wurtzite AlN (P63mc), Co on Al's site, charge 0, spin 2, about Cs symmetry, nucleus: Al with 4 N at 1.88 to 1.90 Å, 3.09 Å from the atom with the most spin by HSE06 (remark: the isotropic part lacks core polarization) → principal ²⁷Al hyperfine coupling of smallest magnitude 0.40 MHz, principal ²⁷Al hyperfine coupling of second-largest magnitude 1.01 MHz, aluminum-27 A-tensor principal value with the largest magnitude 2.95 MHz